Calculated properties

We ran r²SCAN on Sc3Bi2S (space group P-3m1) and found that its magnetic moment per atom is 0.00 μ_B/atom. We ran r2SCAN+rVV10 on Hf5ZrN4 (space group C2/m) and found that its magnetic moment per atom is 0.00 μ_B/atom. We ran r²SCAN on Ga2AlAsSe3 (space group Cm) and found that its magnetic moment per atom is 0.00 μ_B/atom. We ran r2SCAN+rVV10 on Cd2Nb2O7 (space group Fd-3m) and found that its magnetic moment per atom is 0.00 μ_B/atom. When AgIn8 (space group I4/mmm) is calculated with r²SCAN, the magnetic moment per atom is 0.00 μ_B/atom. We ran r²SCAN on Zr3Co2Ge3 (space group Cmcm) (remark: the magnetic order is undecided) and found that its magnetic moment per atom is 0.00 μ_B/atom. We ran HSE on TbP5 (space group P21/m) (remark: 4f moments left out) and found that its magnetic moment per atom is 0.00 μ_B/atom. When MgNiO2 (space group P4/mmm) is calculated with r²SCAN, the magnetic moment per atom is 0.00 μ_B/atom.